First-principles data

When MgAs2O6 (P-31m) is calculated with DFT-r2SCAN, the elastic tensor component C33 is 201.1 GPa, the elastic tensor component C44 is 65.09 GPa, the polycrystalline Poisson's ratio ν (Hill average) is 0.251, the polycrystalline longitudinal sound velocity is 7.466 km s⁻¹, the S-wave velocity of the polycrystalline material is 4.305 km s⁻¹ and the Debye temperature from elastic wave velocities is 661.8 K.
When MgHg3S2Se2 (R3m) (on the lattice of MgCd3S2Se2) is calculated with DFT-PBEsol, the softest optical mode frequency at q = 0 (negative if unstable) is 18.36 cm^-1.